TaSb3O8 in Pc, monoclinic by r²SCAN => E above hull 0.0 meV/atom, cohesive energy E_c 5.15 eV/atom, calculated density 7.00 g cm⁻³, energy of formation including the spin-orbit interaction -1.950 eV/atom
Li2AgF4 in C2/c, monoclinic by r²SCAN => E above hull 33 meV/atom, cohesive energy E_c 3.71 eV/atom, calculated density 4.30 g cm⁻³